{"formula": "Ni₆Cu₇Al", "sg": "No. 38", "xc": "BEEF-vdW", "remark": "doubtful: it includes the strain energy of another functional's geometry", "formation energy [eV per atom]": -0.02}
{"formula": "BaAg₂SiSTe₃", "sg": "No. 1", "case": "Bi_Te (site 3 of 3), x_Bi = 8.33%", "xc": "r2SCAN50", "remark": "doubtful", "calculated widest gap near the Fermi level [eV]": 2.706}
{"formula": "La₂Ir₄Sn₃Ge", "sg": "No. 115", "case": "Ge_Sn⁰ (4-fold site), relative to the pure elements, supercell of 30 atoms", "xc": "DFT-r2SCAN", "formation energy [eV]": -0.58}
{"formula": "Ba₃ZrRu₂O₉", "sg": "No. 194", "xc": "revTPSS", "density of states within about 0.4 eV of the Fermi level [states/eV per atom]": 0.467}
{"formula": "CsKAs₂F₈", "sg": "No. 5", "xc": "DFT-HSE06", "median energy of the optical transitions [eV]": 13.36}
{"formula": "ordered NiSe₁.₅S₀.₅", "sg": "No. 12", "xc": "rVV10", "density of states within about 0.4 eV of the Fermi level [states/eV per atom]": 0.517, "shear modulus (Hill average) [GPa]": 26.54, "Young's modulus (Hill average) [GPa]": 69.46, "Poisson's ratio (Hill average)": 0.309}
{"formula": "V2GaC", "sg": "P63/mmc", "case": "Sb substituting for Ga, 1 in 8", "xc": "MACE-MPA-0 (machine-learned potential)", "substitution energy [eV]": 0.44}
{"formula": "α-cristobalite SiO2", "sg": "P41212", "case": "neutral Si interstitial, 24-atom cell", "xc": "DFT-r2SCAN", "reflectance at 589 nm [%]": 4.862, "refractive index at 589 nm": 1.566, "extinction coefficient at 589 nm": 0.014, "refractive index at 193 nm": 1.721, "extinction coefficient at 193 nm": 0.183}
{"formula": "Au5Cu2", "sg": "C2/c", "case": "(001) surface, 3.6 Å film", "xc": "DFT-HSE06", "density of states within about 0.2 eV of the Fermi level [states/eV per atom]": 0.311}
{"formula": "SrCaSn", "sg": "No. 216", "case": "(110)-oriented surface, film 10.9 angstroms in thickness", "xc": "DFT-PBEsol", "ionization energy [eV]": 3.26}
{"formula": "CaAg₂SiSe₄", "sg": "No. 23", "case": "(100)-oriented surface, film 7.0 angstroms in thickness", "xc": "DFT-PBEsol", "ionization energy [eV]": 5.44}
{"formula": "MnCoPt₂Pd₂Ni₁₀", "sg": "No. 139", "xc": "MACE-MPA-0 (machine-learned potential)", "shear modulus (Hill average) [GPa]": 85.13, "Young's modulus (Hill average) [GPa]": 223.5, "highest zone-centre vibration of the computed cell [cm⁻¹]": 245.2, "energy of mixing from CoPtPdNi5 and MnPtPdNi5 in the P4/mmm structure [meV/atom]": -4.178, "Poisson's ratio (Hill average)": 0.313, "longitudinal speed of sound in a polycrystal [km/s]": 5.343}